Computed values

PBEsol on HSE06 geometries predicts that the Ti_Zr–V_O complex in monoclinic O2Zr (defect charge 0, spin quantum number 1, O lattice site coordinated to 3 Zr, ⟨d⟩ = 2.09 Å, point symmetry approx. C1) has a total oxygen spin population of 0.38 electrons, a total titanium spin population of 1.15 electrons and a total zirconium spin population of 0.47 electrons. PBEsol on HSE06 geometries predicts that the point defect Os_Ti in rutile (O2Ti) (charge state -1, total spin 1/2, point group close to C2h) has a total oxygen spin population of 0.29 electrons, a total osmium spin population of 0.67 electrons and a total titanium spin population of 0.05 electrons.